{"compound": "Hf2ZrTiN4", "space_group": "No. 25", "system": "neutral vacancy on the N sublattice (site 1 of 4), relative to the pure elements, supercell of 32 atoms", "method": "PBE", "ΔEf [eV]": 3.35}
{"compound": "PbSb2O6-type SrSb2O6", "space_group": "No. 162", "system": "neutral interstitial Li, relative to the pure elements, supercell of 27 atoms", "method": "PBEsol", "ΔEf [eV]": -0.76}
{"compound": "wurtzite MgO", "space_group": "P63mc", "system": "neutral Li interstitial, 48-atom cell, O-rich", "method": "rSCAN", "remark": "doubtful: it includes the strain energy of another functional's geometry", "ΔEf [eV]": 1.99}
{"compound": "ordered Mo0.5W0.5S2", "space_group": "No. 187", "system": "neutral S antisite on the Mo site, relative to the pure elements, supercell of 24 atoms", "method": "r²SCAN+D3(BJ)", "ΔEf [eV]": 6.36}
{"compound": "Li2CdPd", "space_group": "No. 225", "system": "neutral vacancy on the Li sublattice, relative to the pure elements, supercell of 32 atoms", "method": "r2SCAN", "ΔEf [eV]": 0.94}
{"compound": "Sn4S5Se3", "space_group": "Pm", "system": "neutral S vacancy (site 5 of 5), 24-atom cell, from the pure elements", "method": "PBE+D3(BJ)", "ΔEf [eV]": 1.71}
{"compound": "TiNiSi4", "space_group": "R-3m", "system": "neutral Ti-on-Si antisite (10-fold site), 24-atom cell, from the pure elements", "method": "MACE-MPA-0 (machine-learned potential)", "ΔEf [eV]": -0.04}
{"compound": "CsSeO4", "space_group": "No. 141", "system": "neutral vacancy on the Cs sublattice, relative to the pure elements, supercell of 24 atoms", "method": "PBEsol", "ΔEf [eV]": 6.33}
{"compound": "MgCd2O3", "space_group": "No. 164", "system": "neutral vacancy on the Cd sublattice, relative to the pure elements, supercell of 24 atoms", "method": "PBE", "ΔEf [eV]": 3.89}
{"compound": "ordered WS1.5Te0.5", "space_group": "No. 44", "system": "neutral S antisite on the W site (site 3 of 3), relative to the pure elements, supercell of 24 atoms", "method": "PBE", "remark": "doubtful: it includes the strain energy of another functional's geometry", "ΔEf [eV]": 5.64}
{"compound": "Mg2Sn3O8", "space_group": "No. 186", "system": "neutral vacancy on the Mg sublattice (4-fold site), relative to the pure elements, supercell of 26 atoms", "method": "r²SCAN+D3(BJ)", "remark": "doubtful: it includes the strain energy of another functional's geometry", "ΔEf [eV]": 9.27}
{"compound": "B2 MgSc", "space_group": "Pm-3m", "system": "neutral Mg vacancy, 32-atom cell, Mg-rich", "method": "r²SCAN+D3(BJ)-ATM", "ΔEf [eV]": 1.98}